1. Cs2MnAuBr6 (I4/mmm): r2SCAN+U+rVV10 spin splitting between the valence band edges 0.02 eV, onset of opposite-spin states above the bottom of the conduction band 1.49 eV
2. ZnMnSnF6 (P-31c): r2SCAN+U spin splitting between the valence band edges 0.59 eV, onset of opposite-spin states above the bottom of the conduction band 0.21 eV
3. Na3Co(CO3)2Cl (Fd-3): r2SCAN+U spin splitting between the valence band edges 0.18 eV, onset of opposite-spin states above the bottom of the conduction band 0.94 eV
4. MnFe5(PO4)6 (P1): r2SCAN+U spin splitting between the valence band edges 0.72 eV, onset of opposite-spin states above the bottom of the conduction band 0.05 eV
5. Np(HF2)F4 (C2/m): r2SCAN+rVV10 spin splitting between the valence band edges 2.44 eV, onset of opposite-spin states above the bottom of the conduction band 0.44 eV
6. KEuVSe4 (P21/m): r2SCAN+rVV10 spin splitting between the valence band edges 1.04 eV, onset of opposite-spin states above the bottom of the conduction band 0.32 eV
7. BaSrAmHfO6 (P-1): r2SCAN meta-GGA spin splitting between the valence band edges 1.51 eV, onset of opposite-spin states above the bottom of the conduction band 1.85 eV
8. Ba2Cu4USe6 (P21/c): r2SCAN meta-GGA spin splitting between the valence band edges 0.34 eV, onset of opposite-spin states above the bottom of the conduction band 0.56 eV
9. La6PtO12 (R-3): r2SCAN meta-GGA spin splitting between the valence band edges 0.17 eV, onset of opposite-spin states above the bottom of the conduction band 2.62 eV
10. Mn(H2SO4)2(HSO4)2 (P21/c): r2SCAN+U+rVV10 spin splitting between the valence band edges 1.38 eV, onset of opposite-spin states above the bottom of the conduction band 0.19 eV
11. Fr3VBr6 (R-3c): r2SCAN+U+rVV10 spin splitting between the valence band edges 0.32 eV, onset of opposite-spin states above the bottom of the conduction band 1.24 eV
12. K3Na3CrBr8 (C2/m): r2SCAN+U+rVV10 spin splitting between the valence band edges 1.77 eV, onset of opposite-spin states above the bottom of the conduction band 1.81 eV